Simulation summary

| Formula | Space group | System | Method | Maximum power factor divided by relaxation time at 300 K [×10¹⁰ W/(m K² s)] | Maximum power factor divided by relaxation time at 600 K [×10¹⁰ W/(m K² s)] | Maximum power factor divided by relaxation time at 900 K [×10¹⁰ W/(m K² s)] |
|---|---|---|---|---|---|---|
| AlSrSiN<sub>3</sub> | #4 | conduction-band electrons | r²SCAN + SOC | 20 | 42 | 63 |